{"formula": "FeNiBaF₇", "sg": "No. 9", "xc": "r²SCAN+U", "formation energy per atom [eV/atom]": -3.03}
{"formula": "MnTl₂GeF₆", "sg": "No. 225", "xc": "r²SCAN+U", "CBM effective mass [m₀]": 0.96}
{"formula": "CrK₂Cl₃F", "sg": "No. 71", "xc": "r²SCAN+U", "K 3p PDOS per atom integrated over occupied states": 6.0, "K 3p-band center vs. VBM (occupied states) [eV]": -14.13, "Cr 3d PDOS per atom integrated over occupied states": 4.4, "Cr 3d-band center vs. VBM (occupied states) [eV]": -2.32, "Cl 3p PDOS per atom integrated over occupied states": 5.7, "Cl 3p-band center vs. VBM (occupied states) [eV]": -3.94}
{"formula": "RuNi₃Si₄", "sg": "No. 6", "xc": "r²SCAN", "V/N [Å³/atom]": 12.3}
{"formula": "RhSrSbO₆", "sg": "No. 149", "xc": "r²SCAN shifted to the HSE06 gap", "optical absorption edge at 10 μm⁻¹ (direct transitions only) [eV]": 1.47, "ideal solar cell efficiency for a 0.5 μm thick absorber with direct absorption only [%]": 30.0}
{"formula": "SnIr₂LaGe", "sg": "No. 129", "xc": "r²SCAN", "Sn 5s PDOS per atom integrated over occupied states": 1.3, "normalized first moment of the occupied Sn 5s projected density of states about E_F [eV]": -8.15, "Sn 5p PDOS per atom integrated over occupied states": 2.7, "normalized first moment of the occupied Sn 5p projected density of states about E_F [eV]": -3.47, "Ge 4s PDOS per atom integrated over occupied states": 1.4, "normalized first moment of the occupied Ge 4s projected density of states about E_F [eV]": -9.04}
{"formula": "SnMgAg₂Te₄", "sg": "No. 82", "xc": "r²SCAN+rVV10", "CBM effective mass [m₀]": 0.16}
{"formula": "BaSrNi2O6", "sg": "P-6m2", "xc": "r²SCAN+U shifted to the HSE06 gap", "optical absorption edge at 1 μm⁻¹ (direct transitions only) [eV]": 3.29, "calculated optical absorption onset relative to E_g [eV]": 0.19, "optical absorption edge at 10 μm⁻¹ (direct transitions only) [eV]": 3.61, "α at 589 nm (direct transitions only) [per μm]": 0.00, "ideal solar cell efficiency for a 0.5 μm thick absorber with direct absorption only [%]": 2.2}
{"formula": "Ba₄AsSBr₂", "sg": "No. 10", "xc": "r²SCAN+rVV10", "ε_2 at 3 eV excluding the intraband (Drude) term": 2.0, "ε_2 at 5 eV excluding the intraband (Drude) term": 3.7}
{"formula": "FeBAs2O6", "sg": "C2/c", "xc": "r²SCAN+U+rVV10", "Néel transition temperature [K]": 4.7, "mean-field critical temperature [K]": 39, "Curie–Weiss temperature [K]": -42, "energy width of the spin-wave spectrum [meV]": 3.8, "maximum magnon velocity v_max [km/s]": 1.4}
{"formula": "PdCaP₂O₇", "sg": "No. 74", "xc": "r²SCAN", "m_e* along a [m₀]": 3.1, "electron effective mass m_e* along the c direction [m₀]": 3.2}
{"formula": "Ca2OClF", "sg": "C2/m", "xc": "r²SCAN", "V/N [Å³/atom]": 18.6}